Computed values

## adsorbate-free Ru(0001), surface Ru atom (bonded to 9 Ru, and to 2 C of the adsorbate; 0.1 Å above the adsorbate-free surface's top heavy atom; one of 2 alike) beside intact adsorbed ZrCp(NMe2)3, coverage 0.99 per nm²
RPBE ΔSCF on r2SCAN+rVV10 geometries results
remark: its lab check passed, but had no case like this; partly dissociated, with a bond stretched by over 18%
binding energy of the Ru 3d5/2 photoemission line (zero at the Fermi level, calibrated using one measured line): 279.73 eV
EB(Ru 3d5/2) − EB(substrate Ru 3d5/2): -0.27 eV